Calculated properties

* SrB6 (space group Pm-3m), -2.4% uniaxial strain along [110]: DFT (PBEsol) density 3.518 g/cm³, mean distance to the nearest neighbour 1.873 Å, shortest distance from B to its first shell of neighbours 1.681 Å, longest distance from B to its first shell of neighbours 1.757 Å, mean transverse strain 0.656 %; vs expt.: unstrained SrB6 (Pm-3m): density = 3.42 g/cm³ (X-ray density)
* Ti4Cu5Ni (space group P4/mmm): DFT (PBEsol) density 7.063 g/cm³, mean distance to the nearest neighbour 2.565 Å, lattice constant a 3.067 Å, lattice constant c 14.20 Å, mean distance from the Cu site to its 14 nearest neighbours 2.764 Å